Simulation summary

Fe3NiGe6 [No. 116]
functional: r2SCAN meta-GGA
formation enthalpy: 0.10 eV/atom